First-principles data

Rh(111) coating on LiGaO2(010) by r²SCAN+rVV10 → interfacial separation 1.86 Å
AlB2-type YSi2(10-10) grown on BaO(100) by r²SCAN+rVV10 (remark: this method failed a lab check: work of separation) → work of separation (WoS) 1.17 J/m2
SiC2N4(110)/Sb2S3(100) heterostructure by r²SCAN+rVV10 with HSE06 band edges → valence band discontinuity ΔE_v (positive if higher in SiC2N4) -1.91 eV, conduction band discontinuity ΔE_c (positive if higher in SiC2N4) 1.87 eV
monolayer PtSeTe stacked on monolayer ZrNBr by r²SCAN+rVV10 → E_bind 13.2 meV/Å², interlayer spacing 3.74 Å, interface dipole energy 0.0828 eV
MgAg(110) grown on Nb(110) by r²SCAN+rVV10 → work of separation (WoS) 3.07 J/m2, shortest nearest-neighbor distance across the interface 2.90 Å, contact potential -0.511 eV
Cd(0001) coating on Sc2Si2O7(111) by r²SCAN+rVV10 (remark: this method failed a lab check: a work of adhesion's change between two substrates) → interfacial cleavage energy 0.490 J/m2, work of adhesion W_ad (at most 2γ_metal) 0.493 J/m2, Young's contact angle 85.8 deg
Ca on ZnSe(001) by r²SCAN → specific interface energy γ_i -4.62 J/m2
cubic ZnS(100)/Cu3NbS4(100) heterostructure, fit 2 by r²SCAN+rVV10 with HSE06 band edges → valence band discontinuity ΔE_v (positive if higher in ZnS) 0.372 eV, conduction band discontinuity ΔE_c (positive if higher in ZnS) 1.20 eV
Ti3Al(0001) grown on Ti3AlC(111) by r²SCAN+rVV10 → work of separation (WoS) 5.65 J/m2, shortest nearest-neighbor distance across the interface 2.10 Å, contact potential -1.17 eV
LiTl(110) grown on cubic TaN(100), fit 2 by r²SCAN+rVV10 → work of separation (WoS) 1.25 J/m2, shortest nearest-neighbor distance across the interface 2.06 Å, contact potential 0.632 eV
ThCuAs2 in P4/nmm, (102) surface by r²SCAN → electron work function 3.41 eV
LuPO4(110) grown on monoclinic ZrO2(110) by r²SCAN+rVV10 → work of separation (WoS) 1.32 J/m2, shortest nearest-neighbor distance across the interface 2.11 Å, interface dipole potential 0.786 eV